formula, space group, case, theory, remark, result, observed
Br2I4Rb2Sn, #44, -, SevenNet-0+D3(BJ) (machine-learned potential), -, highest Γ-point phonon frequency of the simulation cell 174.5 cm^-1, -
Li2TaNbO6, R3, "neutral Ta-on-Nb antisite, 40-atom cell, from the pure elements", PET-OMat-S (machine-learned potential), -, formation energy -1.18 eV, -
Al3GaN4, #215, -, r²SCAN, -, highest Γ-point phonon frequency of the simulation cell 723.9 cm^-1; ΔE_mix vs. F-43m AlN and F-43m GaN 0.034 meV/atom, -
GeSiTi, #15, "(001) face, 8.6 Å film", GGA-PBE, doubtful: it includes the strain energy of another functional's geometry, surface energy γ 1.64 J m⁻², -
MoS2Se2Ti, #187, "neutral interstitial oxygen, 24-atom cell", PBE+D3(BJ), -, largest atomic shift in the host crystal 0.700 Å, -
Cu3Pd, #123, "neutral copper vacancy (site 1 of 2), under -2% of biaxial strain in the (001) plane, 32-atom cell", GGA-PBEsol, -, density of states N(E) averaged over approximately E_F ± 0.4 eV 0.362 states/eV per atom, -
LiAg, R-3m, "(10-10) surface, 5.1 Å film", GGA-PBEsol, doubtful: it includes the strain energy of another functional's geometry, surface energy γ 0.85 J m⁻², -
AlB5N6, #189, -, r2SCAN+rVV10, -, arithmetic mean of the Voigt and Reuss shear moduli 74.65 GPa; polycrystalline Young's modulus (Hill) 189.0 GPa, -
TiTaRu2, Pmma, "(100) surface, 6.7 Å film", GGA-PBE, -, surface energy γ 2.27 J m⁻², -
O3W, #14, -, B3LYP, -, theoretical band gap 3.27 eV, "O3W (monoclinic, P21/c): band gap 2.8 eV"
B2NP, R3m, "(11-20) surface, 5.8 Å film", GGA-PBEsol, -, ionization potential (IP) 5.36 eV, -
3R-MoS2, R3m, "sheet, 1 layer", PBE+D3(BJ), -, harmonic average of the effective mass of holes over crystal directions 0.584 m₀, -